Mg3PdGa2Al3 (space group P-62m) by r2SCAN => formation energy from the elements -0.33 eV atom⁻¹